{"compound": "Nb₆CrGa₂", "space_group": "P6̄2m, No. 189", "method": "r2SCAN meta-GGA", "Ga 4p electron count per atom (filled states)": 2.3, "occupied Ga 4p band center relative to the Fermi level [eV]": -2.52}
{"compound": "Rh₅Pt₄", "space_group": "I4/mmm, No. 139", "method": "r2SCAN meta-GGA", "interband imaginary permittivity ε″ at 3 eV": 14, "interband imaginary permittivity ε″ at 5 eV": 4.3}
{"compound": "Ba₃Sr₄(BO₃)₃F₅", "space_group": "P6₃mc, No. 186", "method": "r2SCAN meta-GGA", "shortest B–O distance [Å]": 1.38, "shortest Sr–F distance [Å]": 2.40, "shortest Ba–O distance [Å]": 2.69, "shortest Ba–F distance [Å]": 2.71}
{"compound": "K₂AcPuSe₄", "space_group": "P2/m, No. 10", "method": "r2SCAN+rVV10", "K 3p electron count per atom (filled states)": 6.0, "occupied K 3p band center relative to the valence band maximum [eV]": -13.83, "Ac 6d electron count per atom (filled states)": 1.8, "Ac 5f electron count per atom (filled states)": 0.4, "occupied Ac 5f band center relative to the valence band maximum [eV]": -2.59, "Pu 6d electron count per atom (filled states)": 2.0}